Calculated properties

InAlP$_2$ (indium aluminum phosphide) (P-4m2), Si in an interstitial position (Si$_\text{i}$) by r2SCAN → silicon Bader net charge at a total defect charge of +3 1.42 e, silicon Bader net charge at a total defect charge of +2 0.88 e, silicon Bader net charge at a total defect charge of 0 0.68 e, silicon Bader net charge at a total defect charge of -1 0.66 e, silicon Bader net charge at a total defect charge of -2 0.56 e